r²SCAN gives Ba3Ni4P4H2 in I4/mmm, No. 139 an atomic volume of 18.4 Å^3/atom.

r²SCAN gives Tl2SnF6 in P-3m1, No. 164 a heat of formation of -2.46 eV/atom.

r2SCAN+rVV10, at 0 K, by one route predicts that gallium oxide hydroxide in R3m, No. 160 has a Ps of 40.2 μC/cm2.

r²SCAN gives PdBi2 in Fm-3m, No. 225 a lowest principal value of ρe-ph at room temperature from the r2SCAN functional of 11.47 μΩ cm, a r2SCAN electrical resistivity anisotropy ratio (max/min) of 1, a phonon-limited resistivity at 77 K from the Ziman formula (r2SCAN) of 2.51 μΩ cm, a phonon-limited temperature coefficient of resistivity α (r2SCAN, 300 K) of 0.34 % per K, a Drude scattering time τ at room temperature of 12.7 fs and an unscreened plasma frequency ωp from the r²SCAN functional of 5.80 eV.

r2SCAN+rVV10 predicts that Zn2GaPS2 in Imm2, No. 44 has a CBM effective mass of 0.19 mₑ.

r²SCAN predicts that CoAlO3 in R-3 has an ε_inf of 5.54, a lowest zone-centre optical mode frequency of 312 cm⁻¹, a wavenumber of the highest vibrational mode at the Brillouin zone center with TO–LO splitting of 786 cm⁻¹ and an average polar-mode frequency ⟨ω⟩ of 507 cm⁻¹.

at 0 K, r2SCAN gives LiSrMoN3 in Pna21, No. 33 a largest linear electro-optic coefficient at constant strain of 2.14 pm/V, a largest n³r at constant strain of 23.0 pm/V and a n³r^S/ε in the optimum orientation (ε ∥ applied field) of 2.20 pm/V.

r²SCAN gives ordered Hf0.5Zr0.5 in Pnma, No. 62 a magnetization M of 0.00 Bohr magnetons per atom.

HSE06+D3 gives ZrCl4 in Pca21 a theoretical electronic band gap of 4.91 eV.

r²SCAN predicts that SrCuPF in P4/nmm, No. 129 has a heat of formation of -1.98 eV/atom.

GGA-PBEsol gives RuOsAl2 in Fm-3m, No. 225 (wavelength: 633, thickness: 10) a CIELAB a* of 32, a CIELAB yellow-blue coordinate b* of -5, a chroma C* of 33, a flat-surface solar absorptance of 30 %, a visible light transmittance of a film 10 nm thick of 64 % and a hyperbolic bandwidth of 0.00 eV.

r²SCAN gives LiTiBO4 in I-4, No. 82 a heat of formation of -2.81 eV/atom.

AMSET in r2SCAN gives cadmium orthosilicate in I-42m, No. 121 (temperature: 300, carriers: electrons, doping: 19) an AMSET-calculated electron mobility μe at room temperature of 39 cm² V⁻¹ s⁻¹, a Seebeck coefficient calculated with AMSET at room temperature and an electron concentration of 10¹⁹ cm⁻³ of -161 uV/K and an AMSET power factor at room temperature and optimal electron doping of 3.0 μW/(cm K²).

r2SCAN, Reuss's bound at 300 K predicts that half-Heusler TaFeSb has a bulk modulus in the Reuss approximation at room temperature from the r2SCAN meta-GGA of 185 GPa.

r2SCAN+rVV10 predicts that niobium(IV) oxychloride in Fddd, No. 70 has a ρ_calc of 3.42 g/cc, an energy relative to competing phases of 16 meV/atom and a cohesive energy (E_coh) of 5.17 eV/atom.

r²SCAN gives NaLuSeS in R3m, No. 160 an atomic volume of 23.0 Å^3/atom.

r2SCAN, harmonic gives Ca4NiO6 in R-3c, No. 167 (element: Ca) a lowest zone-center optical phonon frequency from r2SCAN (imaginary modes shown as negative) of 121 cm⁻¹, a highest q = 0 phonon frequency from the analytic part of the r2SCAN dynamical matrix of 580 cm⁻¹, a min. cell-doubling phonon freq. (r2SCAN, imaginary as negative) of 90 cm⁻¹, a r2SCAN imaginary soft-mode frequency (most negative value, 0 if none) of 0 cm⁻¹, a r²SCAN maximum phonon frequency ω_max of 615 cm⁻¹ and a mode-averaged phonon frequency ω_avg from the r2SCAN meta-GGA of 336 cm⁻¹.

r²SCAN gives LiNbTe2 in P-3m1 a ⟨ε2^inter⟩ (λ = 800–2500 nm) of 10.4, a volume-normalized absorption cross-section of a small spherical particle in water, averaged over λ = 700–1350 nm of 7.7 μm² per μm³ and a volume-normalized absorption cross-section of a small spherical particle in water, averaged over λ = 400–700 nm of 11.4 μm² per μm³.

HSE predicts that ordered AuBr0.5Cl0.5 in P42cm, No. 101 has a theoretical direct band gap of 2.69 eV.

r2SCAN+rVV10 predicts that TiVO2(OH)4 in C2 has an atomic volume of 8.4 Å^3/atom.

r2SCAN, at 300 K with vibrations predicts that Zr3Nb2Ge3B in P63/mcm, No. 193 has a vibrationally corrected r²SCAN volume at room temperature of 16.92 Å^3/atom.

r²SCAN gives Ra3Sr in Pm-3m, No. 221 an atomic volume of 70.3 Å^3/atom.

r2SCAN+rVV10 gives Ir3Sn7 in Im-3m a ρ_calc of 11.28 g/cc, an energy relative to competing phases of 6 meV/atom, a cohesive energy (E_coh) of 4.99 eV/atom and an electronic DOS g(EF) of 0.07 per eV per atom.

rev-vdW-DF2 gives CdBe2Br6 in Pmm2, No. 25 a ρ_calc of 4.20 g/cc and an energy relative to competing phases of 47 meV/atom.